{"compound": "Hf₂GeN₄", "space_group": "P-3m1", "method": "WC", "calculated minimum direct energy gap [eV]": 0.649}
{"compound": "MgBe₂SeS₂", "space_group": "Cc", "system": "uniaxially strained by -2.4% along [001]", "method": "HSE06", "calculated minimum direct energy gap [eV]": 3.893, "strain energy [meV per atom]": 3.365, "applied uniaxial stress (σ > 0 for tension) [GPa]": -2.506}
{"compound": "GaInF₄", "space_group": "C2/c", "method": "HSE06", "calculated minimum direct energy gap [eV]": 3.257}
{"compound": "InScAl₃N₅", "space_group": "R3m", "system": "uniaxially strained by +1.2% along [0001]", "method": "HSE06", "calculated minimum direct energy gap [eV]": 2.630, "strain energy [meV per atom]": 1.866, "applied uniaxial stress (σ > 0 for tension) [GPa]": 4.113}
{"compound": "InAlPAs", "space_group": "R3m", "system": "(0001) in-plane biaxial strain of +0.5%", "method": "HSE06", "calculated minimum direct energy gap [eV]": 2.028}
{"compound": "CsRbMgSe₂", "space_group": "I-4m2", "method": "HSE12", "calculated minimum direct energy gap [eV]": 2.430, "median energy of optical excitations [eV]": 6.010}
{"compound": "Ca₂CdO₃", "space_group": "P-3m1", "system": "at the lattice parameters of Ca₂MgO₃", "method": "GW (G0W0@r2SCAN)", "calculated minimum direct energy gap [eV]": 5.054}
{"compound": "InAl₂BN₄", "space_group": "P-42m", "system": "uniaxially strained by +2.4% along [001]", "method": "HSE06", "calculated minimum direct energy gap [eV]": 3.386}